Computed values

HSE06//r²SCAN+rVV10 gives the removal of one surface atom as SiCl4(g) on NH₂/NH-terminated a-Si₃N₄ with 6.9 HCl/nm² adsorbed (rearranged structure) (1.16 nm² cell) (remark: not checked against measurements; a rebuilt layer, which a real surface needn't reach; an upper bound; one patch of a glass that a learned potential made) a removal energy of the most easily removed site found, with surface species providing any ligands of 3.24 eV. rev-vdW-DF2//r²SCAN+rVV10 predicts that the removal of one surface atom as SiH(g) on H-terminated Si₀.₅Ge₀.₅(100)-(2×1) (one H per dimer atom) after adsorption of 1.6 O atoms/nm² (1.23 nm² cell) (remark: not checked against measurements; a rebuilt layer, which a real surface needn't reach; an upper bound; one random arrangement of the alloy) has a removal energy of the most easily removed site found, with surface species providing any ligands of 5.23 eV. HSE06//r²SCAN+rVV10 gives the removal of one surface atom as SiF(g) on Si(110), with one H on each top Si atom, after replacing 2.4 H per nm² by F (1.25 nm² cell) (remark: not checked against measurements; an upper bound) a removal energy of the most easily removed site found, with surface species providing any ligands of 5.48 eV. RPBE//r²SCAN+rVV10 gives the removal of one surface atom as CuI2(g) on initially bare Cu(111), after adsorbing 4.6 I per nm² (0.66 nm² cell) (remark: not checked against measurements; an upper bound) a removal energy of the most easily removed site found, with surface species providing any ligands of 2.99 eV. rev-vdW-DF2//r²SCAN+rVV10 gives the removal of one surface atom as MgF2(g) on F-terminated MgO(111) (initial bridging fluorine coverage 13.1 nm⁻²) with 6.6 O per nm² exchanged for 2 F each (0.92 nm² cell) (remark: not checked against measurements; a rebuilt layer, which a real surface needn't reach; an upper bound) a removal energy of the most easily removed site found, with surface species providing any ligands of 4.27 eV. r²SCAN+rVV10 gives the removal of one surface atom as AlBr3(g) on Br-substituted, OH-terminated amorphous Al₂O₃ (rearranged, 5.4 OH nm⁻² replaced) (1.11 nm² cell) (remark: not checked against measurements; a rebuilt layer, which a real surface needn't reach; an upper bound; one patch of a glass that a learned potential made) a removal energy of the most easily removed site found, with surface species providing any ligands of 5.16 eV. RPBE//r²SCAN+rVV10 predicts that the removal of one surface atom as Pt(g) on bare Pt(111) following bromine adsorption, 5.0 × 10¹⁴ cm⁻² Br added (0.80 nm² cell) (remark: not checked against measurements; an upper bound) has a removal energy of the most easily removed site found, with surface species providing any ligands of 4.92 eV. RPBE//r²SCAN+rVV10 gives the removal of one surface atom as Ni(g) on bare Ni(100) following hydrogen adsorption, 8.3 × 10¹⁴ cm⁻² H added (0.96 nm² cell) (remark: not checked against measurements; an upper bound; its electronic state is in doubt) a removal energy of the most easily removed site found, with surface species providing any ligands of 4.68 eV. r²SCAN+rVV10 gives the removal of one surface atom as InCl3(g) on rearranged form of amorphous InGaZnO4 with OH, after replacing 6.9 OH per nm² by Cl (1.16 nm² cell) (remark: not checked against measurements; a rebuilt layer, which a real surface needn't reach; an upper bound; one patch of a glass that a learned potential made) a removal energy of the most easily removed site found, with surface species providing any ligands of 3.88 eV. HSE06//r²SCAN+rVV10 gives the removal of one surface atom as LaF3(g) on La₂O₃ (0001) facet (hexagonal phase, hydroxylated with OH, rearranged) with F in place of OH at an areal density of 5.0 nm⁻² (1.20 nm² cell) (remark: not checked against measurements; an upper bound) a removal energy of the most easily removed site found, with surface species providing any ligands of 5.40 eV. r²SCAN+rVV10 gives the removal of one surface atom as Ge(g) on germanium (100) surface, initially bare with p(2×2) buckled dimers, with 6.3 × 10¹⁴ O atoms/cm² adsorbed (1.28 nm² cell) (remark: not checked against measurements; a rebuilt layer, which a real surface needn't reach; an upper bound) a removal energy of the most easily removed site found, with surface species providing any ligands of 5.01 eV. RPBE//r²SCAN+rVV10 gives the removal of one surface atom as H2O(g) on H-adsorbed wurtzite ZnO(10-10) (6.0 atoms/nm², initially bare) (1.34 nm² cell) (remark: not checked against measurements; an upper bound) a removal energy of the most easily removed site found, with surface species providing any ligands of 0.61 eV. HSE06//r²SCAN+rVV10 predicts that the removal of one surface atom as CH4(g) on initially clean diamond(100)-(2×1) with symmetric dimers after adsorption of 7.9 H atoms per nm² (1.01 nm² cell) (remark: not checked against measurements; an upper bound; r2SCAN+rVV10's magnetism here may be an artefact) has a removal energy of the most easily removed site found, with surface species providing any ligands of 9.90 eV. r²SCAN+rVV10 gives the removal of one surface atom as AlBr3(g) on NiAl (110) surface, bare before adsorption, with 4.3 × 10¹⁴ Br atoms/cm² adsorbed (0.92 nm² cell) (remark: not checked against measurements; an upper bound) a removal energy of the most easily removed site found, with surface species providing any ligands of 3.87 eV. RPBE//r²SCAN+rVV10 predicts that the removal of one surface atom as SiF(g) on fully Si–OH terminated 4H-SiC(0001) (one OH per top Si) after F replaces 6.1 × 10¹⁴ OH per cm² (0.98 nm² cell) (remark: not checked against measurements; an upper bound; on the hexagonally stacked one of this polytype's two terraces; the starting surface has a lower form) has a removal energy of the most easily removed site found, with surface species providing any ligands of 8.36 eV. rev-vdW-DF2//r²SCAN+rVV10 predicts that the removal of one surface atom as H2O(g) on rearranged form of amorphous SiO2 with OH, after adsorbing 5.5 HF per nm² (1.45 nm² cell) (remark: not checked against measurements; a rebuilt layer, which a real surface needn't reach; an upper bound; one patch of a glass that a learned potential made) has a removal energy of the most easily removed site found, with surface species providing any ligands of 0.59 eV. HSE06//r²SCAN+rVV10 gives the removal of one surface atom as H2O(g) on OH-covered amorphous HfO₂ (6.7 nm⁻²) at a HF coverage of 0.8 nm⁻² (1.20 nm² cell) (remark: not checked against measurements; a rebuilt layer, which a real surface needn't reach; an upper bound; one patch of a glass that a learned potential made) a removal energy of the most easily removed site found, with surface species providing any ligands of 0.65 eV. rev-vdW-DF2//r²SCAN+rVV10 predicts that the removal of one surface atom as CoH(g) on initially bare CoSi2(111), ending in a Si-Co-Si trilayer, after adsorbing 16.4 H per nm² (1.10 nm² cell) (remark: not checked against measurements; an upper bound) has a removal energy of the most easily removed site found, with surface species providing any ligands of 5.69 eV. r²SCAN+rVV10 predicts that the removal of one surface atom as RuO4(g) on bare Ru(0001) following oxygen adsorption, 15.9 × 10¹⁴ cm⁻² O added (0.76 nm² cell) (remark: not checked against measurements; an upper bound) has a removal energy of the most easily removed site found, with surface species providing any ligands of 6.88 eV. HSE06//r²SCAN+rVV10 gives the removal of one surface atom as InCl3(g) on bixbyite-type In₂O₃(111) with 10.1 HCl per nm² adsorbed on the clean surface (1.78 nm² cell) (remark: not checked against measurements; a rebuilt layer, which a real surface needn't reach; an upper bound) a removal energy of the most easily removed site found, with surface species providing any ligands of 0.64 eV. HSE06//r²SCAN+rVV10 predicts that the removal of one surface atom as ZrF4(g) on fluorinated monoclinic ZrO2(001), with 7.5 bridging F per nm², after adsorbing 0.9 HF per nm² (1.07 nm² cell) (remark: not checked against measurements; an upper bound) has a removal energy of the most easily removed site found, with surface species providing any ligands of 3.96 eV. RPBE//r²SCAN+rVV10 gives the removal of one surface atom as PF3(g) on initially bare InP(110), after adsorbing 4.1 F per nm² (1.47 nm² cell) (remark: not checked against measurements; a rebuilt layer, which a real surface needn't reach; an upper bound) a removal energy of the most easily removed site found, with surface species providing any ligands of -0.07 eV. RPBE//r²SCAN+rVV10 predicts that the removal of one surface atom as Ir(g) on bare Ir(111) following chlorine adsorption, 5.2 × 10¹⁴ cm⁻² Cl added (0.76 nm² cell) (remark: not checked against measurements; an upper bound) has a removal energy of the most easily removed site found, with surface species providing any ligands of 6.65 eV. RPBE//r²SCAN+rVV10 predicts that the removal of one surface atom as AlCl(g) on initially bare Al(110), after adsorbing 17.8 Cl per nm² (0.90 nm² cell) (remark: not checked against measurements; a rebuilt layer, which a real surface needn't reach; an upper bound) has a removal energy of the most easily removed site found, with surface species providing any ligands of 1.54 eV. r²SCAN+rVV10 gives the removal of one surface atom as Mo(g) on bare Mo(110) following bromine adsorption, 7.2 × 10¹⁴ cm⁻² Br added (0.84 nm² cell) (remark: not checked against measurements; an upper bound) a removal energy of the most easily removed site found, with surface species providing any ligands of 7.02 eV. rev-vdW-DF2//r²SCAN+rVV10 gives the removal of one surface atom as SnF4(g) on fluorinated (110) surface of rutile SnO₂ bearing 4.7 terminal and 4.7 bridging F atoms per nm², following uptake of 6.2 HF molecules per nm² (1.29 nm² cell) (remark: not checked against measurements; a rebuilt layer, which a real surface needn't reach; an upper bound; sensitive to the slab's thickness) a removal energy of the most easily removed site found, with surface species providing any ligands of 2.04 eV. RPBE//r²SCAN+rVV10 predicts that the removal of one surface atom as Ni(g) on originally adsorbate-free NiSi(010) (space group setting Pnma, shortest cell edge b) after an uptake of 7.1 Br atoms/nm² (1.13 nm² cell) (remark: not checked against measurements; a rebuilt layer, which a real surface needn't reach; an upper bound; the starting surface has a lower form) has a removal energy of the most easily removed site found, with surface species providing any ligands of 4.86 eV. HSE06//r²SCAN+rVV10 gives the removal of one surface atom as H2O(g) on restructured, fluorinated β-Ga₂O₃(010) surface bearing terminal and bridging fluorine, after uptake of 2.9 HF molecules per nm² (1.37 nm² cell) (remark: not checked against measurements; a rebuilt layer, which a real surface needn't reach; an upper bound) a removal energy of the most easily removed site found, with surface species providing any ligands of 1.34 eV. r²SCAN+rVV10 gives the removal of one surface atom as AlCl3(g) on RuAl (110) surface, bare before adsorption, with 12.0 × 10¹⁴ Cl atoms/cm² adsorbed (1.00 nm² cell) (remark: not checked against measurements; a rebuilt layer, which a real surface needn't reach; an upper bound; r2SCAN+rVV10's magnetism here may be an artefact) a removal energy of the most easily removed site found, with surface species providing any ligands of 1.09 eV.